DFT results

| formula | case | functional | remark | result |
|---|---|---|---|---|
| glassy InGaZnO4 | Ga atom (bonded to 4 O; 3.23 Å from the defect) at interstitial H (charge -1; as H on metal; nearest metals In at 1.9 Å, In at 2.0 Å, Ga at 3.2 Å, Ga at 3.3 Å and Ga at 3.4 Å) | LAK on r2SCAN geometries | such values missed their lab check; a learned potential made the glass; usually not the lowest form at this charge; includes a lasting rearrangement of the glass | quadrupole coupling C_Q of ⁷¹Ga 16.8 MHz |
| amorphous indium gallium zinc oxide with an atomic ratio of In:Ga:Zn = 2:1:2 | Ga atom (bonded to 4 O; 3.43 Å from the defect) at an O vacancy holding one H (charge +1; as H on metal; the missing O was bonded to 3 In and 1 Ga; nearest metals Ga at 1.8 Å, In at 2.4 Å, In at 2.5 Å, In at 2.5 Å and Ga at 3.6 Å) | r2SCAN | such values missed their lab check; a learned potential made the glass | quadrupole coupling C_Q of ⁷¹Ga 24.6 MHz; field-gradient asymmetry η 0.88 |
| amorphous indium gallium zinc oxide with an atomic ratio of In:Ga:Zn = 1:1:4 | Ga atom (bonded to 4 O at 1.83 to 1.91 Å), defect-free, quenched sample 4 | r2SCAN with semicore states | such values missed their lab check; a learned potential made the glass | quadrupole coupling C_Q of ⁷¹Ga 26.5 MHz |
| amorphous indium gallium zinc oxide with an atomic ratio of In:Ga:Zn = 2:2:1 | Ga atom (bonded to 4 O; 3.98 Å from the defect) at interstitial H (charge +1; as a hydroxyl; nearest metals Ga at 2.4 Å, In at 2.5 Å, Zn at 2.8 Å, Ga at 2.9 Å and In at 3.4 Å) | LAK on r2SCAN geometries | such values missed their lab check; a learned potential made the glass | quadrupole coupling C_Q of ⁷¹Ga -19.0 MHz |
| amorphous In-Ga-Zn oxide (In:Ga:Zn = 1:3:6) | Ga atom (neighbours O at 1.82, 1.84 and 1.86 Å; H at 1.67 Å; nearest metal Zn at 2.96 Å; 1.67 Å from the defect) at an O vacancy holding one H (charge -1; as H on metal; the missing O was bonded to 1 In, 1 Ga and 2 Zn; nearest metals Ga at 1.9 Å, Zn at 2.0 Å, Zn at 2.3 Å, In at 2.9 Å and Zn at 3.5 Å) | LAK on r2SCAN geometries | such values missed their lab check; a learned potential made the glass; it may ionize in a larger cell; metals trap two of the electrons, and in HSE06 such forms are almost never as stable as charge +1 | quadrupole coupling C_Q of ⁷¹Ga 23.7 MHz; field-gradient asymmetry η 0.11 |
| amorphous indium gallium zinc oxide with an atomic ratio of In:Ga:Zn = 3:1:1 | Ga atom (with a share of the trapped electrons; neighbours O at 1.85, 1.87 and 1.98 Å; nearest metal In at 2.67 Å; 4.91 Å from the defect) at an O vacancy holding one H (charge -1; as H on metal; the missing O was bonded to 3 In and 1 Ga; nearest metals Ga at 1.7 Å, In at 2.4 Å, In at 2.6 Å, In at 2.9 Å and In at 3.4 Å) | LAK on r2SCAN geometries | such values missed their lab check; a learned potential made the glass; it may ionize in a larger cell; metals trap two of the electrons, and in HSE06 such forms are almost never as stable as charge +1; includes a lasting rearrangement of the glass; the sign means little, as η is near 1 | quadrupole coupling C_Q of ⁷¹Ga -19.7 MHz; field-gradient asymmetry η 0.94 |
| amorphous In-Ga-Zn oxide (In:Ga:Zn = 1:3:2) | Ga atom (bonded to 4 O; 3.15 Å from the defect) at an O vacancy holding two H (charge 0; as two H on metals; the missing O was bonded to 2 Ga and 1 Zn; nearest metals Ga at 1.9 Å, Ga at 2.0 Å, Zn at 2.2 Å, Ga at 3.1 Å and Ga at 3.2 Å) | r2SCAN | such values missed their lab check; a learned potential made the glass | quadrupole coupling C_Q of ⁷¹Ga -9.0 MHz; field-gradient asymmetry η 0.61 |
| amorphous indium gallium zinc oxide with an atomic ratio of In:Ga:Zn = 4:1:1 | Ga atom (bonded to 5 O; 3.21 Å from the defect) at an O vacancy holding one H (charge +1; as H on metal; the missing O was bonded to 2 In and 2 Ga; nearest metals Ga at 1.8 Å, Ga at 2.0 Å, In at 2.3 Å, In at 2.4 Å and Ga at 3.4 Å) | r2SCAN | such values missed their lab check; a learned potential made the glass | quadrupole coupling C_Q of ⁷¹Ga 25.7 MHz; field-gradient asymmetry η 0.39 |
| amorphous In-Ga-Zn oxide (In:Ga:Zn = 3:1:2) | Ga atom (bonded to 4 O; 2.77 Å from the defect) at an O vacancy holding two H (charge 0; as two H on metals; the missing O was bonded to 2 In and 1 Ga; nearest metals In at 1.8 Å, Ga at 2.1 Å, In at 2.4 Å, Ga at 3.1 Å and Zn at 3.4 Å) | LAK on r2SCAN geometries | such values missed their lab check; a learned potential made the glass; includes a lasting rearrangement of the glass | quadrupole coupling C_Q of ⁷¹Ga 19.0 MHz |
| amorphous indium gallium zinc oxide with an atomic ratio of In:Ga:Zn = 1:4:1 | Ga atom (bonded to 4 O; 3.73 Å from the defect) at interstitial H (charge -1; as a hydroxyl; nearest metals Ga at 2.4 Å, Zn at 2.5 Å, Zn at 2.5 Å, Ga at 2.8 Å and In at 3.0 Å) | r2SCAN | such values missed their lab check; a learned potential made the glass; it may ionize in a larger cell; metals trap two of the electrons, and in HSE06 such forms are almost never as stable as charge +1; the sign means little, as η is near 1 | quadrupole coupling C_Q of ⁷¹Ga 15.1 MHz; field-gradient asymmetry η 0.90 |
| amorphous ternary oxide containing gallium and zinc in a mole ratio of 5 to 1 | Ga atom (bonded to 4 O; to 5 O without the defect; 3.09 Å from the defect) at interstitial H (charge -1; as a hydroxyl; nearest metals Ga at 2.6 Å, Zn at 2.7 Å, Ga at 3.1 Å, Ga at 3.2 Å and Ga at 3.3 Å) | LAK on r2SCAN geometries | such values missed their lab check; a learned potential made the glass; metals trap two of the electrons, and in HSE06 such forms are almost never as stable as charge +1; includes a lasting rearrangement of the glass | quadrupole coupling C_Q of ⁷¹Ga 18.5 MHz |
| amorphous Ga-Zn oxide (Ga:Zn = 1:5) | Ga atom (neighbours O at 1.82, 1.83 and 1.86 Å; H at 1.62 Å; nearest metal Zn at 3.09 Å; 1.39 Å from the defect) at an O vacancy holding two H (charge +2; as one H on metal and a hydroxyl; the missing O was bonded to 2 Ga and 1 Zn; nearest metals Ga at 1.4 Å, Zn at 1.9 Å, Ga at 2.3 Å, Zn at 3.6 Å and Zn at 3.6 Å) | LAK on r2SCAN geometries | such values missed their lab check; a learned potential made the glass; includes a lasting rearrangement of the glass | quadrupole coupling C_Q of ⁷¹Ga 7.3 MHz; field-gradient asymmetry η 0.09 |